Simulation summary

Crystal & Space group & System & Method & Remark & Result \\
\hline
YRh$_2$Sn & I4/mmm & - & r2SCAN-L & - & density of states within about 0.2 eV of the Fermi level 0.406 states/eV per atom; mean Fermi velocity 5.373 10⁵ m/s \\
B$_2$NAs & Pmn2$_1$ & - & DFT-HSE06 & - & calculated smallest direct gap 0.835 eV \\
Ba$_3$GeO$_5$ & P$\bar{4}$3m & - & DFT-PBEsol & - & longitudinal speed of sound in a polycrystal 4.457 km/s; transverse speed of sound in a polycrystal 2.093 km/s; elastic Debye temperature 264.0 K \\
Sr$_2$CoZnO$_2$Se$_2$ & P3m1 & -1% uniaxial strain along [11-20] & LDA+U & not the ground state & largest spin moment on one atom 2.456 μB \\